Simulation summary

compound	symmetry	system	functional	result	expt.
layered perovskite K$_2$SrTa$_2$O$_7$	-	-3% uniaxial strain along [110], other dimensions held	DFT (r2SCAN)	calculated minimum direct energy gap 3.092 eV	-
TiRu2Si	Fm-3m	+0.5% uniaxial strain along [110]	hybrid DFT (HSE06)	calculated minimum direct energy gap 1.211 eV	-
C10H2F4O2S	P-1	at 4 GPa	HSE06+D3(BJ)	calculated minimum direct energy gap 4.364 eV	-
monoclinic Mg$_2$Cd$_2$ZnTe$_5$	Cm, #8	-	B1WC	calculated minimum direct energy gap 2.276 eV	-
ordered Cd₀.₈Mg₀.₂Se₀.₁S₀.₁Te₀.₈	#1	under 1.5 GPa pressure	hybrid DFT (HSE06)	calculated minimum direct energy gap 1.798 eV	-
hexagonal MgPbSSe	P$\bar{6}$m2, #187	+0.8% biaxial strain in the (0001) plane	DFT-LDA	calculated minimum direct energy gap 0.721 eV	-
tetragonal AgBGeS$_4$	I$\bar{4}$, #82	-	MS0	calculated minimum direct energy gap 2.481 eV	-
C12H8AgN5O3	C2	at 2 GPa	HSE06+D3(BJ)	calculated minimum direct energy gap 3.102 eV; direction-averaged hole mass m$_h$ (harmonic mean) 4.020 m_e	-
tetragonal Li$_2$SrNb$_2$O$_7$	I4/mmm, #139	-	GW (G0W0 from r²SCAN)	calculated minimum direct energy gap 3.491 eV	-
La2PdZnO6	R-3	-	WC	calculated minimum direct energy gap 1.445 eV	-
Hf3TiSe8	-	sheet	HISS	calculated minimum direct energy gap 1.264 eV	-
monoclinic ScInO$_3$	P2/m, #10	-	hybrid DFT (HSE06)	calculated minimum direct energy gap 3.091 eV	-
trigonal Zn$_7$PbSe$_7$Te	P3m1, #156	-	hybrid DFT (HSE06)	calculated minimum direct energy gap 1.609 eV	-
rhombohedral Mg$_2$Zn$_2$S$_3$Se	R3m, #160	-	SCAN+rVV10	calculated minimum direct energy gap 2.464 eV	-
orthorhombic Sc$_2$O$_3$	Pbca, #61	+3.6% biaxial strain in the (100) plane	DD-r²SCANH	calculated minimum direct energy gap 6.604 eV	unstrained Sc2O3 (bixbyite, Ia-3): band gap = 6.3 eV
cubic CsAu	Pm$\bar{3}$m, #221	at 2 GPa	GW (G0W0 from PBE)	calculated minimum direct energy gap 2.004 eV	-
Sc4SiGeO10	I-4m2	+4.5% shear strain between [110] and [001]	RS-DDH	calculated minimum direct energy gap 5.384 eV	-
tetragonal PbAg$_2$S$_2$	I4$_1$/amd, #141	-	hybrid DFT (HSE06)	calculated minimum direct energy gap 1.806 eV	-
orthorhombic C$_2$H$_6$S$_2$	P2$_1$2$_1$2$_1$, #19	+3% shear strain between [100] and [010]	HISS	calculated minimum direct energy gap 6.080 eV; direction-averaged hole mass m$_h$ (harmonic mean) 3.288 m_e	-
tetragonal Ga$_5$P$_2$AsSb$_2$	I$\bar{4}$m2, #119	-	MS1	calculated minimum direct energy gap 0.504 eV	-
tetragonal MgLi$_2$SiTe$_4$	I$\bar{4}$2m, #121	-	HSEsol	calculated minimum direct energy gap 2.205 eV; median energy of optical transitions 5.868 eV	-
cubic Fr$_2$PdF$_6$	Fm$\bar{3}$m, #225	-	hybrid DFT (HSE06)	calculated minimum direct energy gap 4.764 eV; median energy of optical transitions 13.02 eV	-
N-Nb$_2$O$_5$	-	-3.6% biaxial strain in the (001) plane	optPBE-vdW	calculated minimum direct energy gap 2.412 eV	unstrained Nb2O5 (orthorhombic, Pbam): band gap = 3.5 eV
monoclinic C$_{14}$H$_{10}$Br$_2$	P2$_1$/c, #14	at 1 GPa	GW (G0W0 from PBE)	calculated minimum direct energy gap 5.597 eV	-
monoclinic GeSnO$_4$	C2, #5	-	GW (G0W0 from PBE)	calculated minimum direct energy gap 4.903 eV	-
anorpiment (As$_2$S$_3$)	-	at 0.5 GPa	HSE06+D3(BJ)	calculated minimum direct energy gap 2.849 eV; direction-averaged hole mass m$_h$ (harmonic mean) 1.205 m_e; median energy of optical transitions 6.032 eV	As2S3 (phase not stated) at ambient pressure: smallest direct gap = 2.8 eV (single crystal, absorption)
tetragonal Cs$_2$ZrClBr$_5$	I4mm, #107	-	hybrid DFT (HSE06)	calculated minimum direct energy gap 3.951 eV	-
trigonal W$_2$CrSe$_4$Te$_2$	P3m1, #156	-	evGW0@r²SCAN	calculated minimum direct energy gap 0.712 eV	-
C3I3Sb3	R-3c	at 3 GPa	HSE06+D3	calculated minimum direct energy gap 1.427 eV; direction-averaged hole mass m$_h$ (harmonic mean) 0.707 m_e	-
monoclinic C$_4$H$_3$N$_3$	Pc, #7	at 3 GPa	PBEsol+D3(BJ)	calculated minimum direct energy gap 4.322 eV	-
monoclinic CsPbH	P2$_1$/m, #11	-	WC	calculated minimum direct energy gap 0.378 eV	-
monoclinic FeNb$_2$S$_6$	Cm, #8	-1.6% uniaxial strain along [010]	vdW-DF-C09	calculated minimum direct energy gap 1.211 eV	-